Calculated properties

r²SCAN ΔSCF on r²SCAN+rVV10 geometries gives a surface Ru atom (bonded to 2 H and 9 Ru; level with the adsorbate-free surface's top heavy atom; one of 3 alike) beside reacted Hf(NEtMe)4 (turned into C12H33HfN4 (with H from the slab, with no bond to the surface)) on Ru(0001), with a full layer of H in fcc hollows (coverage 0.63 per nm²) (remark: its lab check passed, but had no case like this; other products may be lower) a binding energy of the Ru 3d5/2 photoemission line (zero at the Fermi level, calibrated using one measured line) of 279.72 eV, a Ru 3d5/2 core-level shift with respect to the substrate line of -0.27 eV, an initial-state contribution to the Ru 3d5/2 core-level shift relative to the substrate peak of -0.19 eV and a Ru 3d5/2 core-level shift from the substrate line (final-state part only) of -0.08 eV.